Calculated properties

GW (G0W0@PBE) predicts that cubic Rb2S (under biaxial strain of +1.6% in the (001) plane) has a calculated electronic band gap of 3.55 eV.
DFT (PBEsol) gives ZnSiN2 (R-3m) (+1.6% biaxial strain in the (0001) plane, other dimensions held) a calculated electronic band gap of 2.02 eV.
DFT (PBEsol) predicts that NiAs-type PtSn (P63/mmc) (-1.2% biaxial strain in the (0001) plane) has a calculated electronic band gap of 0.00 eV. When unstrained PtSn (B8_1, P63/mmc) is measured, the band gap is 0 eV (a metal, no gap).
DFT-LDA gives Heusler HfPd2Al (Fm-3m) (at 4 GPa) a calculated electronic band gap of 0.00 eV. In experiments on HfPd2Al (L2_1, Fm-3m) at ambient pressure, the band gap is 0 eV (a metal, no gap).
DFT (PBEsol) gives hexagonal ZrS (P-6m2) (with the lattice vectors of TiS) a calculated electronic band gap of 0.00 eV. In the lab, unstrained ZrS (NaCl type, Fm-3m) shows a band gap of 0 eV (a metal, no gap).
GW (G0W0@PBE) predicts that rocksalt KH has a calculated electronic band gap of 6.11 eV.
HSE06@PBE gives rhombohedral RbO3Br (R3m) (under biaxial strain of -0.5% in the (0001) plane) a calculated electronic band gap of 5.22 eV.
HSE03 predicts that cubic BN (F-43m) (+2.4% uniaxial deformation along [110], cell otherwise fixed) has a calculated electronic band gap of 5.27 eV. When unstrained BN (cubic, F-43m) is measured, the band gap is 6.5 eV (300 K).